First-principles data

1. monoclinic zirconium dioxide, complex formed by N substituting for O and F substituting for O, charge -1, spin 1/2, on the O site with 4 Zr at a mean 2.21 Å and the O site with 3 Zr at a mean 2.09 Å, about C1 symmetry, nucleus: Zr with 7 O at 2.06 to 2.30 Å, 5.7 Å from the atom with the most spin: r2SCAN on HSE06 geometries (remark: hardly checked against measurements for such a metal; the orbital term is left out, and may be large; the isotropic part lacks core polarization; in a test radical the isotropic part was over 25% off the all-electron value) ⁹¹Zr anisotropic hyperfine coupling constant b (A∥ = a + 2b) 0.55 MHz
2. ordered Hf<sub>0.5</sub>Zr<sub>0.5</sub>O<sub>2</sub> [Pc], complex formed by Sr substituting for Hf and C substituting for O, polar orthorhombic phase, Hf and Zr in alternate (001) planes, charge +1, spin 1/2, on the O site with 2 Hf and 2 Zr at a mean 2.19 Å, about C1 symmetry, nucleus: Zr with 7 O at 2.01 to 2.31 Å, 3.26 Å from the atom with the most spin: PBEsol on HSE06 geometries (remark: this charge is never the stable one; the isotropic part lacks core polarization) ⁹¹Zr anisotropic hyperfine coupling constant b (A∥ = a + 2b) -2.34 MHz